Simulation summary

| compound | case | theory | remark | result |
|---|---|---|---|---|
| the reaction Ru(C2H5)Cp(CO)2* → Ru(C2H4)Cp(CO)2* + H* on Ru(0001) precovered with 7.5 H per nm² | 1.59 nm² cell | harmonic transition-state theory on optB88-vdW//rev-vdW-DF2 | the same calculation in rev-vdW-DF2 missed its lab check on clean surfaces' barriers; may be too fast, as any rise to the separated fragments isn't counted | log10 of the forward rate constant in s⁻¹ (200 °C) 6.2; log10 of the forward rate constant in s⁻¹ (300 °C) 7.4; log10 of the forward rate constant in s⁻¹ (400 °C) 8.2; log10 of the reaction probability per collision from the gas (300 °C, if the layer doesn't block it) 0.0 |
| bond-breaking step that turns adsorbed CH3C(CH2)CH3 into adsorbed CH3C(CH)CH3 plus hydrogen adatom on Al/Co-terminated CoAl(110) | - | harmonic transition-state theory on r2SCAN+rVV10//rev-vdW-DF2 | the same calculation in rev-vdW-DF2 missed its lab check on barriers; the slab's lower magnetic state isn't used | log10 of the forward rate constant in s⁻¹ (200 °C) 10.7; log10 of the forward rate constant in s⁻¹ (300 °C) 11.2; log10 of the forward rate constant in s⁻¹ (400 °C) 11.6; log10 of the backward rate constant in s⁻¹ (300 °C, per site at unit coverages) 8.2; log10 of the reaction probability per collision from the gas (300 °C) 0.0 |